Calculated properties

According to PBEsol on HSE06 geometries, the Ag_Zr defect in monoclinic ZrO2 (charge -2, spin 1/2, about C1 symmetry, nucleus: Zr with 7 O at 1.97 to 2.28 Å, 3.84 Å from the atom with the most spin) (remark: hardly checked against measurements for such a metal; the isotropic part lacks core polarization) has a Zr-91 spin-dipolar hyperfine constant A_dip (A∥ = A_iso + 2A_dip) of -1.41 MHz.
According to PBEsol on HSE06 geometries, N on O's site next to W on Hf's site in HfZrO4 in Pc (polar orthorhombic phase, Hf and Zr in alternate (001) planes, charge -1, spin 1, on the O site with 2 Hf and 2 Zr at a mean 2.19 Å, about C1 symmetry, nucleus: Zr with 6 O at 2.11 to 2.33 Å and 1 N at 2.18 Å, 3.35 Å from the atom with the most spin) (remark: hardly checked against measurements for such a metal; the isotropic part lacks core polarization) has a Zr-91 spin-dipolar hyperfine constant A_dip (A∥ = A_iso + 2A_dip) of -0.79 MHz.